Calculated properties

zinc-blende CdS (F-43m), neutral H interstitial, 32-atom cell, S-rich by r²SCAN+D3(BJ)-ATM → energy of formation 2.1 eV
In3GaAl2N6 (P3m1), neutral N vacancy (next to 1 Al and 3 In), 36-atom cell, from the pure elements by PBE → energy of formation 1.6 eV
TaWMoSi6 (Fmm2), neutral Si vacancy (V_{Si}) (next to 1 Mo, 5 Si, 3 Ta and 1 W), pure-element reservoirs, 27-atom supercell by WC (remark: doubtful: it includes the strain energy of another functional's geometry) → energy of formation 3.2 eV
TiZrPTe2, neutral Te-on-P antisite in a sheet, 35-atom cell, from the pure elements by PBE (remark: doubtful: it includes the strain energy of another functional's geometry) → energy of formation 1.6 eV
BiSbTe3 (Cm), neutral Bi-on-Te antisite (Bi_{Te}) (site 2 of 9), pure-element reservoirs, 40-atom supercell by r²SCAN+D4 (remark: doubtful: it includes the strain energy of another functional's geometry) → energy of formation 1.2 eV
CdCl2 (R-3m), neutral Cd vacancy (V_{Cd}), 48-site supercell, μ_Cd at the Cd-rich limit by MACE-MPA-0+D3(BJ) (machine-learned potential) → energy of formation 3.5 eV
Ge3SiO8 (Cmmm), neutral Si-on-Ge antisite (Si_{Ge}) (site 1 of 2), pure-element reservoirs, 24-atom supercell by MACE-MPA-0 (machine-learned potential) → energy of formation -2.8 eV
Pb4CdSTe4 (Cm), neutral Te-on-Pb antisite (site 2 of 4), 30-atom cell, from the pure elements by r2SCAN → energy of formation 2.0 eV
ScAl2InO6 (R3), neutral Al vacancy (site 1 of 2), 40-atom cell, from the pure elements by RPBE (remark: doubtful: it includes the strain energy of another functional's geometry) → energy of formation 11.8 eV
8H-ZnS, neutral S vacancy (V_{S}) (site 1 of 4), 48-site supercell, μ_S at the S-rich limit by LDA (remark: doubtful: it includes the strain energy of another functional's geometry) → energy of formation 4.4 eV
MgZnSi2N4 (P21), neutral Si-on-N antisite (site 2 of 4), 32-atom cell, from the pure elements by r2SCAN (remark: doubtful: it includes the strain energy of another functional's geometry) → energy of formation 6.3 eV
TiMoS4 (P-6m2), neutral S vacancy (next to 3 Mo), 24-atom cell, from the pure elements by r²SCAN+rVV10 (remark: doubtful: it includes the strain energy of another functional's geometry) → energy of formation 3.4 eV
In2GaAlO6 (Cm), neutral Al-on-In antisite (Al_{In}) (7-fold site), pure-element reservoirs, 30-atom supercell by MACE-MPA-0 (machine-learned potential) → energy of formation -3.4 eV
In3Al2P2As3 (Cm), neutral Al-on-In antisite (Al_{In}) (next to 4 As), pure-element reservoirs, 30-atom supercell by MACE-MPA-0 (machine-learned potential) → energy of formation -0.7 eV
Sn4Ge2Se3Te3 (Pm), neutral Se vacancy (V_{Se}) (site 1 of 3), pure-element reservoirs, 24-atom supercell by r2SCAN → energy of formation 2.4 eV
wurtzite CuH, neutral O at an interstitial site (O_{i}), 48-site supercell, μ_Cu at the Cu-rich limit by vdW-DF2 (remark: doubtful: it includes the strain energy of another functional's geometry) → energy of formation 0.1 eV